First-principles data

amorphous InGaZnO4 (cooled at 3 K/ps), Ga atom (neighbours O at 1.81, 1.88 and 1.93 Å; H at 1.53 Å; nearest metal Zn at 2.77 Å; 1.53 Å from the defect) at an O vacancy holding two H (charge 0; as two H on metals; the missing O was bonded to 2 In and 1 Zn; nearest metals In at 2.0 Å, In at 2.1 Å, Zn at 2.2 Å, Ga at 2.9 Å and Zn at 3.3 Å)
functional: r2SCAN
remark: not checked against measurements; a learned potential made the glass; with the core hole its sign may differ
initial-state Ga 1s binding-energy shift (relative to its element's mean in the defect-free film): 0.10 eV
initial-state Ga 1s binding-energy shift (relative to the same atom without the defect): -0.11 eV